First-principles data

| Formula | Space group | Case | Theory | Result | observed |
|---|---|---|---|---|---|
| LaAuPb | P63mc | +2.25% shear strain between [1-100] and [0001] | r2SCAN | softest optical mode frequency at q = 0 (negative if unstable) 51.65 cm-1 | - |
| Sr<sub>3</sub>Al<sub>2</sub>O<sub>6</sub> | I4/mmm | +2.4% (100) biaxial strain, out-of-plane dimension fixed | r2SCAN | calculated band-gap energy 2.40 eV | unstrained Sr3Al2O6 (Pa-3): band gap 6.3 eV |